First-principles data

| Crystal | System | Functional | Remark | E_rel of the parent crystal (reference: bulk monoclinic P21/c) [meV per cation] |
|---|---|---|---|---|
| free-standing (110) slab of cubic (Fm-3m) ZrO2 with 8 cation layers | with 2 H2O taken up on each face per 36 Å² cell | r²SCAN+rVV10 | not checked against measurements | 138.1 |
| freestanding (110)-oriented tetragonal Hf0.5Zr0.5O2 (P42/nmc) thin film with a thickness of 6 cation layers | indexed on a 3.6 × 3.6 × 5.2 Å cell, Hf and Zr in alternate planes, with 1 HCl taken up on each face per 26 Å² cell | r²SCAN+rVV10 | not checked against measurements | 94.9 |
| polar o-phase (Pca21) HfO2 (111) film with 5 layers of metal ions and vacuum on both sides | polar axis c, with 3 NH3 taken up on each face per 45 Å² cell | LDA on r²SCAN+rVV10 geometries | not checked against measurements | 48.6 |